Computed values

1. CoNiW2P4 (P-3m1), (11-20) surface, 8.2 Å film: DFT (PBEsol) specific surface energy 2.44 J/m²
2. cubic Sn (tin) (Pa-3), (110) surface, film 8.5 angstroms in thickness: PET-OMat-S (machine-learned potential) (remark: doubtful: the cells may differ in a second way, such as a distortion that only some of them made, so their differences needn't come from the stated change) specific surface energy 0.30 J/m²; vs observed: Sn (I41/amd): mean surface energy = 0.685 J/m² (solid-vapour, at the melting point)
3. tetragonal Al₃Ni₄Zn (P4/mmm), (110) surface, film 4.0 angstroms in thickness: DFT (PBEsol) specific surface energy 1.85 J/m²
4. trigonal H₆MnNaRb₂ (P-3m1), (11-20) surface, film 11.9 angstroms in thickness: rev-vdW-DF2 (remark: doubtful: it includes the strain energy of another functional's geometry) specific surface energy 0.31 J/m²
5. orthorhombic NaHF₂ (sodium hydrogen fluoride) (Pnnm), (001) surface, film 5.2 angstroms in thickness: r2SCAN meta-GGA specific surface energy 0.39 J/m²
6. cubic AlPdTiZn (F-43m), (110) surface, film 6.5 angstroms in thickness: r2SCAN+SOC specific surface energy 1.50 J/m²
7. rhombohedral Cu₅Rh (R32), (10-10) surface, film 6.4 angstroms in thickness: DFT (PBEsol) specific surface energy 2.06 J/m²
8. cubic Ca₈Rh (Fm-3m), (111) surface, film 19.1 angstroms in thickness: HISS (remark: doubtful: it includes the strain energy of another functional's geometry) specific surface energy 0.39 J/m²
9. CdHg2STe2 (Imm2), (100) surface, 6.7 Å film: r2SCAN meta-GGA specific surface energy 0.24 J/m²
10. YInSn (P3m1), (11-20) surface, 4.6 Å film: r2SCAN meta-GGA specific surface energy 0.72 J/m²
11. LaHf2Ir2 (I4/mmm), (100) surface, 4.5 Å film: DFT (PBEsol) specific surface energy 1.65 J/m²
12. monoclinic Cu₂GaY₂ (C2/c), (010) surface, film 10.8 angstroms in thickness: rMS-RPBEl (remark: doubtful: it includes the strain energy of another functional's geometry) specific surface energy 1.25 J/m²